r2SCAN meta-GGA predicts that S migration by the vacancy mechanism in α-quartz GeO2 [P3121] (path: the lowest for long-range travel along one line, on O's site, paired with a vacancy of O, charge +2) (remark: a rival form or path lies close; depends on the cell's size; not checked against measurements) has an energy barrier to migration with the cell volume changed hydrostatically by -1.5% of 2.880 eV, an energy barrier to migration with the cell volume changed hydrostatically by +1.5% of 2.945 eV, an activation energy for migration under -2% biaxial strain in the (001) plane of 2.975 eV, an Em under [100] uniaxial stress at -1% strain (most favourable orientation) of 2.921 eV and an Em under [100] uniaxial stress at +1% strain (most favourable orientation) of 2.876 eV.